First-principles data

When the (110) surface plane of cubic Laves phase ZrIr2 (terminated by Ir over ZrIr) is calculated with r2SCAN, the E_vac − E_F is 4.8 eV. We ran r2SCAN on the (211) surface plane of CeCd (P4/mmm) (terminated by CeCd over CeCd) and found that its E_vac − E_F is 3.1 eV. When the (103) surface plane of Ba6ZnAl (I4/mmm) (terminated by 3 Ba over Al) is calculated with r2SCAN, the E_vac − E_F is 2.2 eV. We ran r2SCAN on the (101) surface of DyNi2Ge2 (I4/mmm) (ending in Ni over Ge) and found that its E_vac − E_F is 4.8 eV. When the (001) surface plane of Bi2NiO6 (P42/mnm) (terminated by a half layer of NiO2 over BiO2) is calculated with r2SCAN, the E_vac − E_F is 6.9 eV. We ran r2SCAN on the (110) surface of Zr6AuBi (Pm-3) (ending in 2 Zr over 2 Zr and 2 Zr) and found that its E_vac − E_F is 3.4 eV. We ran r2SCAN on the (10-11) surface plane of MgMn3Ru3As4 (P-6m2) (terminated by Mn over As) and found that its E_vac − E_F is 4.1 eV. When the (100) surface plane of Ti2In5 (P4/mbm) (terminated by In over Ti) is calculated with r2SCAN, the E_vac − E_F is 4.2 eV. When the (100) surface plane of Mg2TiRh5B2 (P4/mbm) (terminated by Rh over Mg) is calculated with r2SCAN, the E_vac − E_F is 4.1 eV. We ran r2SCAN on the (001) surface of Y2Sc4Ge3O2 (I4/mmm) (ending in Y over Ge) and found that its E_vac − E_F is 2.7 eV. We ran r2SCAN on the (110) surface of ZnIr2S4 (Fd-3m) (ending in ZnIrS2 over S) and found that its E_vac − E_F is 5.2 eV. We ran r2SCAN on the (100) surface plane of TmCr4Al8 (I4/mmm) (terminated by Al over Al and 4 Cr) and found that its E_vac − E_F is 4.6 eV. We ran r2SCAN on the (001) surface plane of MoSb2S (C2/m) (terminated by Sb over Sb and Mo) and found that its E_vac − E_F is 4.6 eV. When the (10-10) surface of Pd2In3 (P-3m1) (ending in In over PdIn) is calculated with r2SCAN, the E_vac − E_F is 4.2 eV. We ran r2SCAN on the (010) surface plane of Sc3Se4 (Cmmm) (terminated by ScSe2 over Sc2Se2) and found that its E_vac − E_F is 4.4 eV. We ran r2SCAN on the (001) surface plane of Ca2ZnSi3 (Fmmm) (terminated by a half layer of Ca over 2 Si) and found that its E_vac − E_F is 3.0 eV. When the (100) surface plane of KEuCu2Te4 (P4mm) (terminated by EuCuTe2 over KCuTe2) is calculated with r²SCAN+rVV10, the E_vac − E_F is 4.6 eV. When the (20-1) surface of Y2IrSi2 (C2/m) (ending in Y over YSi) is calculated with r2SCAN, the E_vac − E_F is 2.8 eV. We ran r2SCAN on the (100) surface plane of V6MnGa (Pm-3) (terminated by V2Ga over V) and found that its E_vac − E_F is 4.5 eV. We ran r2SCAN on the (103) surface plane of TaNb2Mn3 (P4/mmm) (terminated by TaNb2Mn3 over TaNb2Mn3) and found that its E_vac − E_F is 4.6 eV. When the (10-14) surface plane of MgPdO3 (R3c) (terminated by O over Mg) is calculated with r2SCAN, the E_vac − E_F is 5.3 eV. We ran r2SCAN on the (001) surface of SrPdIn2 (Cmcm) (ending in half a plane of In over In) and found that its E_vac − E_F is 4.0 eV. We ran r2SCAN on the (101) surface plane of Sr2MgPt4Sn3 (P-4m2) (terminated by 2 Sr over PtSn) and found that its E_vac − E_F is 2.3 eV. When the (10-10) surface plane of Ta4GaC3 (P63/mmc) (terminated by Ga (out of Ta2GaC2) over 2 Ta (out of Ta4C2), 2 C (out of Ta2GaC2), Ta2Ga (out of Ta2GaC2), Ta2C2 (out of Ta4C2), Ta2C2 (out of Ta2GaC2) and Ta2GaC2) is calculated with r2SCAN, the E_vac − E_F is 3.7 eV.